Calculations on ZrTiV3Ir (space group R3m) with r2SCAN meta-GGA yield a cell parameter a of 5.086 Å, a length of lattice vector c of 12.61 Å, a ρ of 8.535 g/cm³ and a mean nearest-neighbour (NN) spacing of 2.690 Å.
With rVV10, we obtain for C18H8N4O2 (space group C2/m) (-2% strain applied along the [100] axis) (remark: doubtful) a harmonic mean of the directional hole effective masses of 1.842 m_e.
With PET-OMat-S (machine-learned potential), we obtain for ordered InP0.375Sb0.625 (space group Cm) (ordered Cm structure with 46% unlike-atom pairs) a volume of 32.6 Å³ per atom.
With HSEsol, we obtain for the La-Pt-Cu-Al compound La2PtCuAl4 (space group Amm2) a calculated band gap Eg of 0.00 eV.